## monoclinic hafnium dioxide, vacancy–silicon complex (Vac_Hf–Si_Hf), charge -4, C1 symmetry, local vibrational mode: the 2nd highest of 3, mainly a stretch of O-Si
HSE06 at r2SCAN's lattice results
remark: its lab check passed, but had no case like this
harm. freq.: 1041 1/cm

## α-cristobalite SiO2(101) with 4.9 single silanols per nm², band of the antisymmetric Mo-Cl stretch of Cl bonded to Mo (the higher in wavenumber of 2 such; one mode per cell) at the reacting site before the step O-MoCl4* + H2O + H2O → O-MoCl3(OH)* + HCl + H2O (earlier: MoCl5 binds at O-H and loses Cl as HCl), 1.6 nm² cell
DFT (PBEsol) results
remark: such values missed their lab check in r2SCAN+rVV10
harm. freq.: 435 1/cm